Simulation summary

[LDA (VWN)] Mo1 Ni7 (space group #38): density of states within about 0.4 eV of the Fermi level = 1.424 states/eV per atom
[DFT (PBEsol)] Mn3CuFe6Al6 (space group C2) (remark: doubtful): density = 6.677 g/cm³, mean distance to the nearest neighbour = 2.366 Å, lattice constant a = 4.884 Å, lattice constant b = 16.05 Å, lattice constant c = 4.884 Å, β of the conventional cell = 109.5 °
[hybrid DFT (HSE06)] Li2 Mn1 O6 Te1 (space group #5): shortest distance between two atoms = 1.885 Å
[DFT (PBEsol)] cubic PdSe2, Lu_{Pd} center, 1 in every 8 substituted: substitution energy = -2.05 eV